| formula | symmetry | method | result |
|---|---|---|---|
| Cd3Te2S | Cmc21 | HSE06 hybrid DFT | HSE06 Fermi surface complexity factor for electrons 0.9; HSE06 conduction-band effective mass in the light-mass direction 0.11 m0; HSE06 conduction-band effective mass in the heavy-mass direction 0.13 m0; smallest HSE06 direct gap between the first and second conduction bands near the band edge 0.97 eV; assured Nv*K* for electrons (HSE06) 0.9; assured conduction-band density of states effective mass at the HSE06 level 0.12 m0 |
| ZrTeSe2 | P21/c | HSE06 hybrid DFT | HSE06 Fermi surface complexity factor for electrons 18.7; HSE06 conduction-band effective mass in the light-mass direction 0.10 m0; HSE06 conduction-band effective mass in the heavy-mass direction 10.23 m0; smallest HSE06 direct gap between the first and second conduction bands near the band edge 0.00 eV; assured Nv*K* for electrons (HSE06) 18.7; assured conduction-band density of states effective mass at the HSE06 level 2.00 m0 |
| triclinic In3CdAsSe4 | P1 | HSE06 hybrid DFT | HSE06 Fermi surface complexity factor for electrons 0.9; HSE06 conduction-band effective mass in the light-mass direction 0.13 m0; HSE06 conduction-band effective mass in the heavy-mass direction 0.14 m0; smallest HSE06 direct gap between the first and second conduction bands near the band edge 2.68 eV; assured Nv*K* for electrons (HSE06) 0.9; assured conduction-band density of states effective mass at the HSE06 level 0.13 m0 |
| rhombohedral AlZnY2SiAsO2 | R3m | HSE06 hybrid DFT | HSE06 Fermi surface complexity factor for electrons 6.2; HSE06 conduction-band effective mass in the light-mass direction 0.22 m0; HSE06 conduction-band effective mass in the heavy-mass direction 1.27 m0; smallest HSE06 direct gap between the first and second conduction bands near the band edge 0.67 eV; assured Nv*K* for electrons (HSE06) 6.2; assured conduction-band density of states effective mass at the HSE06 level 1.05 m0 |
| ZnGa4ON4 | P63mc | HSE06 hybrid DFT | HSE06 Fermi surface complexity factor for electrons 1; HSE06 conduction-band effective mass in the light-mass direction 0.20 m0; HSE06 conduction-band effective mass in the heavy-mass direction 0.23 m0; smallest HSE06 direct gap between the first and second conduction bands near the band edge 0.38 eV; assured Nv*K* for electrons (HSE06) 1; assured conduction-band density of states effective mass at the HSE06 level 0.22 m0 |
| tetragonal Sr8As5Br | I-4 | HSE06 hybrid DFT | HSE06 Fermi surface complexity factor for electrons 1; HSE06 conduction-band effective mass in the light-mass direction 0.15 m0; HSE06 conduction-band effective mass in the heavy-mass direction 0.35 m0; smallest HSE06 direct gap between the first and second conduction bands near the band edge 0.35 eV; assured Nv*K* for electrons (HSE06) 1; assured conduction-band density of states effective mass at the HSE06 level 0.23 m0 |
| MoSeS | P-3m1 | HSE06 hybrid DFT | HSE06 Fermi surface complexity factor for electrons 6.3; HSE06 conduction-band effective mass in the light-mass direction 0.63 m0; HSE06 conduction-band effective mass in the heavy-mass direction 0.71 m0; smallest HSE06 direct gap between the first and second conduction bands near the band edge 0.03 eV; assured Nv*K* for electrons (HSE06) 5.8; assured conduction-band density of states effective mass at the HSE06 level 2.09 m0 |
| monoclinic ScAsSe2S | P2_1/m | HSE06 hybrid DFT | HSE06 Fermi surface complexity factor for electrons 4; HSE06 conduction-band effective mass in the light-mass direction 0.21 m0; smallest HSE06 direct gap between the first and second conduction bands near the band edge 0.54 eV; assured Nv*K* for electrons (HSE06) 4; assured conduction-band density of states effective mass at the HSE06 level 1.23 m0; minimum vertical separation between the two lowest conduction bands near the CBM (HSE06, up to 5 eV) 0.54 eV |
| BeGaAsTe | P3m1 | HSE06 hybrid DFT | HSE06 Fermi surface complexity factor for electrons 1; HSE06 conduction-band effective mass in the light-mass direction 0.11 m0; HSE06 conduction-band effective mass in the heavy-mass direction 0.17 m0; smallest HSE06 direct gap between the first and second conduction bands near the band edge 2.25 eV; assured Nv*K* for electrons (HSE06) 1; assured conduction-band density of states effective mass at the HSE06 level 0.12 m0 |
| rhombohedral ZnBPO | R3m | HSE06 hybrid DFT | HSE06 Fermi surface complexity factor for electrons 1.1; HSE06 conduction-band effective mass in the light-mass direction 0.18 m0; HSE06 conduction-band effective mass in the heavy-mass direction 0.43 m0; assured Nv*K* for electrons (HSE06) 1.1; assured conduction-band density of states effective mass at the HSE06 level 0.32 m0; minimum vertical separation between the two lowest conduction bands near the CBM (HSE06, up to 5 eV) 4.47 eV |
| trigonal In2SeS2 | P-3m1 | HSE06 hybrid DFT | HSE06 Fermi surface complexity factor for electrons 3.5; HSE06 conduction-band effective mass in the light-mass direction 0.22 m0; HSE06 conduction-band effective mass in the heavy-mass direction 0.39 m0; assured Nv*K* for electrons (HSE06) 3.5; assured conduction-band density of states effective mass at the HSE06 level 0.60 m0; minimum vertical separation between the two lowest conduction bands near the CBM (HSE06, up to 5 eV) 3.08 eV |
| Cu2InGaO4 | P-3m1 | HSE06 hybrid DFT | HSE06 Fermi surface complexity factor for electrons 1; HSE06 conduction-band effective mass in the light-mass direction 0.46 m0; HSE06 conduction-band effective mass in the heavy-mass direction 0.47 m0; smallest HSE06 direct gap between the first and second conduction bands near the band edge 1 eV; assured Nv*K* for electrons (HSE06) 1; assured conduction-band density of states effective mass at the HSE06 level 0.46 m0 |